Simulation summary

PET-OMat-S (machine-learned potential) run on rhombohedral Li4AsCl (space group R-3m) finished: formation energy = -1.00 eV per atom
LAK run on rhombohedral CuMnSe2 (space group R-3m) (remark: doubtful: it includes the strain energy of another functional's geometry) finished: formation energy = -0.46 eV per atom
GGA-PBE run on hexagonal InS (space group P63mc) (remark: doubtful: it includes the strain energy of another functional's geometry) finished: formation energy = -0.30 eV per atom [measured: InS (Pnnm): formation enthalpy = -138.1 kJ/mol (298.15 K)]
DFT-LDA run on orthorhombic MnFeNi6 (space group Pmm2) (remark: doubtful: it includes the strain energy of another functional's geometry) finished: formation energy = -0.02 eV per atom
GGA-PBE run on rhombohedral Zn7S4Se3 (space group R3m), R3m order with 14% unlike pairs finished: formation energy = -0.75 eV per atom
MACE-MPA-0 (machine-learned potential) run on Ta2Nb5P7 (space group C2/m) finished: formation energy = -0.64 eV per atom
GGA-PBE run on tetragonal HfGeO4 (space group I-4m2) (remark: doubtful: it includes the strain energy of another functional's geometry) finished: formation energy = -2.46 eV per atom
GGA-PBEsol run on orthorhombic Hf2ZrTiO8 (space group Pmm2) finished: formation energy = -3.44 eV per atom
GGA-PBE run on orthorhombic LuFeAl (space group Amm2) finished: formation energy = -0.35 eV per atom
GGA-PBE run on rhombohedral HfWC2 (space group R-3m) finished: formation energy = -0.50 eV per atom
GGA-PBE run on tetragonal PdSe (space group P42/m) (remark: doubtful: it includes the strain energy of another functional's geometry) finished: formation energy = -0.25 eV per atom
DFT-LDA run on orthorhombic VNbO4 (space group Pmma) (remark: doubtful: it includes the strain energy of another functional's geometry) finished: formation energy = -2.69 eV per atom
r2SCAN+rVV10 run on orthorhombic ScSr2TaO6 (space group Pmm2) (remark: doubtful: it includes the strain energy of another functional's geometry) finished: formation energy = -3.52 eV per atom
rev-vdW-DF2 run on Zn3GeO4 (space group R3m) finished: formation energy = -1.40 eV per atom
PET-OMat-S (machine-learned potential) run on GeScGaSe4 (space group I-4m2) finished: formation energy = -0.69 eV per atom
PW91 run on monoclinic Zr2NbN3 (space group C2/m) (remark: doubtful: it includes the strain energy of another functional's geometry) finished: formation energy = -1.75 eV per atom
GGA-PBEsol run on rhombohedral MgZn5Se6 (space group R3) finished: formation energy = -0.75 eV per atom
DFT-LDA run on trigonal GaAl2N3 (space group P3m1) (remark: doubtful: it includes the strain energy of another functional's geometry) finished: formation energy = -1.61 eV per atom
DFT-LDA run on rhombohedral YSc2InN4 (space group R-3m) (remark: doubtful: it includes the strain energy of another functional's geometry) finished: formation energy = -1.69 eV per atom
WC run on hexagonal Nb3Co3GeSi2 (space group P-6) (remark: doubtful: it includes the strain energy of another functional's geometry) finished: formation energy = -0.60 eV per atom
RPBE run on cubic MgO (space group Fm-3m) finished: formation energy = -2.69 eV per atom [measured: formation enthalpy = -601.7 kJ/mol (periclase, 298 K, coarse crystals)]
GGA-PBEsol run on cubic NaMnF3 (space group Pm-3m) finished: formation energy = -2.39 eV per atom
GGA-PBEsol run on tetragonal Cs2SnGeI6 (space group P4/m) finished: formation energy = -1.07 eV per atom
DFT-LDA run on hexagonal Ta6GaSn (space group P-6m2) (remark: doubtful: it includes the strain energy of another functional's geometry) finished: formation energy = 0.05 eV per atom